harmonic transition-state theory on optB88-vdW//rev-vdW-DF2 run on surface reaction SiHCl3* → SiHCl2* + Cl* on silicon-terminated tetragonal MoSi2(112) precovered with 4.0 PF3/nm², supercell area of 1.24 nm² (remark: the same calculation in rev-vdW-DF2 missed its lab check on clean surfaces' barriers; the layer has a lower arrangement that the search missed; the search may have missed a lower arrangement of the layer; any barrier to entering the layer is left out; only an estimate, as no saddle converged) finished: log10 of the reaction probability per collision from the gas (300 °C, if the layer doesn't block it) = -5.1
r2SCAN+rVV10 run on freestanding (001)-oriented ZrO2 thin film 2 cation layers thick, cut from the ferroelectric orthorhombic Pca2_1 phase, polar axis along c, 2 H2O adsorbed on each surface per 27 Å² cell (remark: not checked against measurements; it may have no barrier to the lower form; only metastable) finished: mean bond length in cation layer 1 (counted from the polarization's positive face) = 2.145 Å, mean bond length in cation layer 2 (counted from the polarization's positive face) = 2.211 Å
r2SCAN+rVV10//rev-vdW-DF2 run on the reaction Ni(CH2CHCH2)(Cp)* + H* → Ni(Cp)* + CH3CHCH2* on Ni/Si-terminated NiSi(010) (axes b < a < c) (remark: this method puts whole depositions too far uphill) finished: reaction energy (each species adsorbed separately) = -1.83 eV
ωB97M-V//ωB97X-D3(BJ) run on reactant complex of the gas-phase reaction Ru(C2H5)Cp(CO)2 + Si(NH2)(OSiH3)3 → Ru(NH2)Cp(CO)2 + Si(OSiH3)3(CH2CH3), singlet; second reactant: a molecular model of an amino group on oxide; surface modeled: silicon oxynitride (remark: not checked against measurements) finished: enthalpy at 298 K relative to the separated reactants = -27.2 kJ/mol
DFT (PBEsol) run on TiN(111), with a full layer of O in the places of the next N, band of the symmetric Ti-O stretch of O bonded to three Ti (the higher in wavenumber of 2 such; one mode per cell), 0.9 nm² surface cell (remark: such values missed their lab check in r2SCAN+rVV10; an idealized termination) finished: harmonic wavenumber = 596 cm-1
r2SCAN+rVV10 run on hydroxylated α-cristobalite SiO2(101) (single silanols, 4.9 OH/nm²), band of the symmetric C-H stretch of CH3 bonded to Si (3 modes per cell) at the reacting site before the step O-SiMe3* + MgCp2 → O-Mg(C5H5)* + Si(C5H5)Me3 (earlier: SiMe3(NMe2) binds at O-H and loses NMe2 as HNMe2), 1.6 nm² surface cell finished: mean length of the stretching bonds = 1.095 Å, Cartesian force constant between the bond's two atoms (along the bond) = 30.0 eV/Å²
r2SCAN with HSE06 band edges run on cubic BAs in F-43m, I on As's site finished: highest stable charge = 2 e, lowest stable charge = 0.00 e
DFT (PBEsol) run on AlSb in F-43m, interstitial Si, charge +2 finished: on-site force constant of Si (in any direction) = 2.8 eV/Å²
RPBE-D3(0) on r2SCAN+rVV10 geometries run on one P atom on a suspended h-BN monolayer with a V_B whose 3 rim atoms are O-substituted, as landed finished: net spin moment = 3 μB
HSE06 on r2SCAN geometries run on non-crystalline In–Ga–Zn oxide with [In]:[Ga]:[Zn] = 2:1:3, Zn atom (bonded to 4 O and 1 H; to 4 O without the defect; 1.87 Å from the defect) at an O vacancy holding two H (charge 0; as two H on metals; the missing O was bonded to 2 In and 2 Zn; nearest metals In at 2.2 Å, In at 2.2 Å, Zn at 2.4 Å, Zn at 3.1 Å and Zn at 3.1 Å) (remark: such values missed their lab check; a learned potential made the glass; the sign means little, as η is near 1) finished: quadrupole coupling C_Q of ⁶⁷Zn = 16.2 MHz
r2SCAN+rVV10 run on α-MoO3(010) (initially bare) at a coverage of 3.1 HCl/nm², 1.29 nm² supercell (remark: a rebuilt layer, which a real surface needn't reach; the slab may be too thin) finished: mean Bader charge before the modification (surface Mo bonded to 1 Cl of the added atoms) = 2.80 e, mean Bader charge after the modification (surface Mo bonded to 1 Cl of the added atoms) = 2.79 e, mean length of the intact back bonds to O before the modification (surface Mo bonded to 1 Cl of the added atoms) = 1.875 Å, mean length of the intact back bonds to O after the modification (surface Mo bonded to 1 Cl of the added atoms) = 1.845 Å
PBEsol (partly with r2SCAN force constants) + T-matrix and Boltzmann transport run on wurtzite InN in P63mc, interstitial O, charge +1, 1 unpaired electron, no free-carrier scattering, 1e20 defects/cm³, 300 K, relaxation-time approximation (remark: the same calculation in r2SCAN missed its lab check on dopants that give free carriers; the defect's scattering is probably a little low; leaves out scattering by the defect's spin or reorientation; from a small supercell, whose images affect the defect strongly; the host's gap nearly or wholly closes in this functional; rough, as an atom is too loosely held to be harmonic) finished: phonon frequency (below which 50% of the heat is carried) = 1.6 THz, phonon mean free path (below which 50% of the heat is carried) = 150 nm
DFT (r2SCAN) run on oxygen vacancy near the interface between HfO2 and Ga-terminated GaAs(001), 0.1 Å into the GaAs from interface 1, the upper cation-terminated (001) face of GaAs against HfO2, total charge 0, reaction: the O vacancy + H2 → 2 H on its cations (remark: one path at one site in one model; the products have a lower arrangement; not checked against measurements) finished: energy of the final state relative to the neutral site alone and H2 in the gas = 0.71 eV
rev-vdW-DF2 run on Ni(dmap)2 adsorbed on Al/Ni-terminated NiAl(110) precovered with 2.4 CH3 per nm², 1.64 nm² cell, dmap: 1-dimethylamino-2-propoxide finished: shortest bond from adsorbate O to surface Al = 1.84 Å, longest C-C bond length within the adsorbate = 1.53 Å, longest Ni-O bond length within the adsorbate = 2.05 Å, C-O bond length within the adsorbate = 1.43 Å, longest Ni-N bond length within the adsorbate = 2.23 Å, longest C-N bond length within the adsorbate = 1.49 Å
r2SCAN+rVV10 run on β-Si3N4(0001) termination carrying 6.0 NH2 + 6.0 NH per nm², C atom (in a molecule with no bond to the surface; bonded to 3 H and N; one of 4 alike) of intact adsorbed W(NtBu)2(NMe2)2, θ = 0.67 nm⁻² finished: shortest bond length C-H = 1.09 Å, longest bond length C-H = 1.10 Å, bond length C-N = 1.45 Å, height above the adsorbate-free surface's top heavy atom = 2.8 Å
DFT (PBEsol) run on hexagonal Ru in P6_3/mmc, palladium atoms randomly occupying ruthenium lattice sites, 3.1 for every 100 atomic sites of the perfect crystal finished: root-mean-square displacement of the atoms from their lattice sites = 0.02 Å, largest principal strain against the perfect crystal at equal volume (in any cell, uncertain by up to 2 points) = 0.1 %
LAK on r2SCAN geometries run on amorphous Ga-Zn-O with Ga:Zn = 1:2, O atom (bonded to 1 Ga and 3 Zn at 1.89 to 2.01 Å), no defects, quench #5 (remark: such values missed their lab check; a learned potential made the glass) finished: quadrupole coupling C_Q of ¹⁷O = -2.16 MHz
DFT (r2SCAN) run on amorphous Ga-Zn-O with Ga:Zn = 5:1, O atom (bonded to 3 Ga; 3.04 Å from the defect) at interstitial H (charge +1; as a hydroxyl; nearest metals Ga at 2.3 Å, Zn at 2.3 Å, Ga at 2.7 Å, Ga at 3.0 Å and Ga at 3.6 Å) (remark: not checked against measurements; a learned potential made the glass; without the cell's charged background, about 0.2 eV higher per unit of positive charge; with the core hole its sign may differ) finished: initial-state O 1s binding-energy shift (relative to its element's mean in the defect-free film) = -0.38 eV, initial-state O 1s binding-energy shift (relative to the same atom without the defect) = 0.05 eV
DD-PBE0 on HSE06 geometries run on θ-Al2O3 in C2/m, N on O's site next to Si on Al's site, charge +1, spin 1/2, on the Al site with 4 O at a mean 1.77 Å and the O site with 3 Al at a mean 1.79 Å, about C1 symmetry, nucleus: N with 1 Si at 1.72 Å and 2 Al at 1.86 to 1.97 Å, part of the defect and with the most spin finished: isotropic ¹⁴N hyperfine coupling a = 29.1 MHz, axial ¹⁴N hyperfine coupling b (A∥ = a + 2b) = 40.5 MHz, quadrupole coupling eQVzz/h of ¹⁴N = 5.10 MHz, net spin on the atom (in its Voronoi cell) = 0.849 electrons
PBEsol ΔSCF on HSE06 geometries run on 4H-SiC(0001) with an overlayer of Al2O3, O atom (bonded to 3 Al at 1.75 to 1.94 Å; 3.4 Å from the defect's centre; 5.0 Å into the amorphous Al2O3 from the interface at the C face (000-1) of 4H-SiC) at an O vacancy (charge 0; 5.3 Å into the amorphous Al2O3 from the interface at the C face (000-1) of 4H-SiC) in a stack (remark: atoms' shifts narrowly missed their lab check; one small model of the interface) finished: core-level O 1s binding-energy shift (relative to the same atom without the defect) = -0.45 eV, initial-state part of the O 1s shift (relative to the same atom without the defect) = -0.55 eV, final-state (screening) part of the O 1s shift (relative to the same atom without the defect) = 0.10 eV
HISS run on Cl interstitial in amorphous In-Zn-O (In:Zn = 1:5) (remark: a learned potential made the glass; not checked against measurements; a lower hop is often missed; one hop doesn't show how mobile it is) finished: standard deviation over sites of the lowest single-hop barrier (charge -1, Cl moves to another place) = 0.50 eV
hybrid DFT (HSE06) run on monoclinic HfO2 in P2_1/c, Zr–Sc defect pair (Zr_{Hf}–Sc_{Hf}), charge 0, spin 1/2, about C1 symmetry, nucleus: O with 2 Hf at 2.14 to 2.23 Å and 1 Sc at 2.19 Å, with the most spin finished: net p spin on the atom (in its PAW sphere) = 0.658 electrons
r2SCAN-D4/SMD//B3LYP-D4 run on Si-N bond breaking by H3PO4(aq) in SiCN modeled as a SiF3-N(CH3)2 cluster, 3 additional explicit water molecules, 1 M etchant, associative mechanism (remark: this method missed its lab check; in ωB97M-V/SMD it lies below a neighboring minimum, so is no barrier from that side) finished: Gibbs energy of the third transition state relative to the separated reactants (H transfer, 25 °C) = -74.6 kJ/mol
optB88-vdW//rev-vdW-DF2 run on the reaction HCOOH* → HCO* + OH* on Ir(111) precovered with 2.5 Me-amd per nm², 1.61 nm² cell, Me-amd: N,N'-dimethylacetamidinate (remark: not checked against measurements) finished: reaction energy (each species adsorbed separately) = 0.22 eV
DD-PBE0 on HSE06 geometries run on rutile TiO2 in P42/mnm, Ir on Ti's site, charge +2, spin 3/2, about D2h symmetry, nucleus: O with 3 Ti at 1.93 to 2.00 Å, 4.56 Å from the atom with the most spin, mean of 8 alike finished: isotropic ¹⁷O hyperfine coupling a = -0.18 MHz, axial ¹⁷O hyperfine coupling b (A∥ = a + 2b) = -0.40 MHz, net spin on the atom (in its Voronoi cell) = 0.006 electrons
LAK on r2SCAN geometries run on non-crystalline In–Ga–Zn oxide with [In]:[Ga]:[Zn] = 3:1:1, In atom (bonded to 6 O at 2.06 to 2.31 Å), no defects, quench #7 (remark: such values missed their lab check, which had only other elements; a learned potential made the glass) finished: quadrupole coupling C_Q of ¹¹⁵In = -139 MHz
r2SCAN+rVV10 run on bare molybdenum (110) substrate, band of the antisymmetric deformation of CH3 bonded to Si (2 modes per cell) at the reacting site before the step F* + SiMe3* → SiMe3F (earlier: SiMe3F dissociates at its bond to F), 1.1 nm² surface cell (remark: such values missed their lab check in r2SCAN+rVV10) finished: harmonic wavenumber (intensity-weighted mean) = 1438 cm-1, harmonic wavenumber with D in place of H = 1039 cm-1
r2SCAN on HSE06 geometries run on diamond (C), substitutional Mn atom, charge 0, spin 1/2, about D2d symmetry, nucleus: C with 4 C at 1.53 to 1.55 Å, 3.92 Å from the atom with the most spin, mean of 8 alike (remark: in a test radical the isotropic part was over 25% off the all-electron value) finished: isotropic ¹³C hyperfine coupling a = -1.46 MHz, axial ¹³C hyperfine coupling b (A∥ = a + 2b) = -0.16 MHz
ωB97M-V/SMD//B3LYP-D4 run on the fourth transition state in the aqueous cleavage of the Si-O bond of Si(OSiH3)F2-OSiH3 (a cluster model of SiO2) by acid hydrolysis with H3O⁺, 1 further explicit water, etchant at 1 mol/L, associative path; at this point: Si-O breaks finished: Si-O Wiberg bond order (bond to the leaving group) = 0.22, intrinsic atomic orbital charge on the central Si = 2.03 e, intrinsic atomic orbital charge on the leaving O = -0.84 e
ωB97M-V with measured sublimation enthalpies run on reaction Pt(MeCp)(CH3)3(g) + CH3CH2OH(g) → Pt(s) + cyclo[C(CH2)CHCHCHCH](g) + CH3CHO(g) + 3 CH4(g) (remark: this method missed its lab check) finished: reaction enthalpy at 298 K = -1.65 eV
ωB97X-D3(BJ) run on the reactant complex of the gas-phase protolysis WOCl4 + CH3SH → WO(CH3S)Cl3 + HCl, singlet finished: entropy at 298 K and 1 bar relative to the separated reactants = -154.8 J/(mol K), total Hirshfeld charge on the first reactant's atoms = -0.19 e
DFT (PBEsol) run on saturated AlN(10-10) with one Al–OH bond per topmost Al and one N–H bond per topmost N, band of the symmetric Si-C stretch of CH3 bonded to Si (one mode per cell) at the reacting site after the step O-H* + SiMe3(NMe2) → O-SiMe3* + HNMe2, 0.9 nm² surface cell (remark: the product may have lower forms) finished: mean length of the stretching bonds = 1.873 Å